First-principles data

## bare Ir(111), surface Ir atom (bonded to 9 Ir, and to Ga of the adsorbate; level with the adsorbate-free surface's top heavy atom; one of 3 alike) beside reacted GaMe3 (split into CH3Ga (on Ir) and 2 × CH3 (on Ir)), coverage 0.98 per nm²
r2SCAN+rVV10 results
remark: other products may be lower
shortest bond length Ir-Ir: 2.66 Å
longest bond length Ir-Ir: 2.78 Å
bond length Ir-Ga (to the adsorbate): 2.52 Å